orthorhombic Sc3Rh3Fe2CoCd3 in Imm2 by LDA => magnetization M 0.33 Bohr magnetons per atom
cubic Co-Au compound Co7Au in Fm-3m by r2SCAN => calculated bandgap 0.00 eV